Compound, Symmetry, Case, Theory, Remark, Result
Ca5As8, "C2/m, monoclinic", -, PET-OMAD-S+D3(BJ) (machine-learned potential), -, Hill-averaged shear modulus GH 35.60 GPa; E_VRH 87.54 GPa; highest Γ-point phonon frequency of the simulation cell 273.3 cm^-1; polycrystalline Poisson's ratio ν (Hill average) 0.230; polycrystalline longitudinal elastic wave velocity vl 4.820 km s⁻¹; transverse acoustic velocity vT in polycrystalline form 2.856 km s⁻¹
TiFeCoIn, "F-43m, cubic", -, PET-OMAD-S (machine-learned potential), -, incompressibility 183 GPa
orthorhombic copper metagermanate, -, uniaxial strain ∥ [010]: -0.5%, r²SCAN+D3(BJ), not the ground state, largest on-site spin moment 0.713 Bohr magnetons; E_strain 0.296 meV atom⁻¹; uniaxial stress (tension positive) -1.611 GPa
Sn3Ge3SiC, Pm, -, DFT-PBEsol, doubtful: this method may have relaxed the cell to another structure than the given one, nearest-neighbor distance averaged over Ge atoms 2.254 Å; nearest-neighbor distance averaged over Sn atoms 2.629 Å
LuNi4Ga, "F-43m, cubic", -, r²SCAN+rVV10, -, enthalpy of formation -0.4 eV per atom
Ba2AlNi3Ge4, C222, -, DFT-PBEsol, -, enthalpy of formation -0.5 eV per atom
Pd2P, Fm-3m, on the lattice of Cu2P, DFT-PBEsol, -, lowest q = 0 optical phonon frequency ν_opt (minus sign if imaginary) 222.1 cm^-1; dimensionless electron–phonon coupling λel-ph 0.632; conduction-electron mean free path at 300 K 7.110 nm
ordered Sc0.25Ga0.5Al0.25N, "Pmm2, orthorhombic", -, N12, -, Hill-averaged shear modulus GH 81.80 GPa; E_VRH 213.0 GPa; polycrystalline Poisson's ratio ν (Hill average) 0.302; polycrystalline longitudinal elastic wave velocity vl 7.761 km s⁻¹; transverse acoustic velocity vT in polycrystalline form 4.134 km s⁻¹
Cs3RbS2, P-4m2, -, DFT-PBEsol, -, average electron effective mass 0.34 m₀
NiPt2Au9, C2/m, -1.5% biaxial strain in the (001) plane, EAM (force field), -, lowest q = 0 optical phonon frequency ν_opt (minus sign if imaginary) 34.38 cm^-1
Cs2PbCl2At2, "I4/mmm, tetragonal", external pressure of 3 GPa, HSE12s, -, computed smallest valence-to-conduction band gap at the same k-point 2.685 eV
Au5Cu3, P4/mmm, -, DFT-PBEsol, -, lowest q = 0 optical phonon frequency ν_opt (minus sign if imaginary) 37.66 cm^-1; phonon-induced electrical resistivity parallel to the basal plane at 300 K 3.248 μΩ-cm; ρph(300 K) along c 3.697 μΩ-cm; dimensionless electron–phonon coupling λel-ph 0.191; conduction-electron mean free path at 300 K 28.20 nm
BaAg2SnS4, "I222, orthorhombic", -, DFT-HSE06, without LO-TO splitting, highest phonon wavenumber at q = 0 (without LO–TO splitting) 354 cm^-1
TiNb2WN4, "Pmm2, orthorhombic", -, DFT-r2SCAN, -, dimensionless electron–phonon coupling λel-ph 0.178; conduction-electron mean free path at 300 K 12.55 nm
BaLuAgSe3, "Cmcm, orthorhombic", -, r²SCAN+D3(BJ), -, enthalpy of formation -1.8 eV per atom
ordered Cd0.25Zn0.75Se0.75Te0.25, "P3m1, trigonal", uniaxial strain ∥ [11-20]: +1.5%, DFT-r2SCAN, -, atomic volume 26 Å³/atom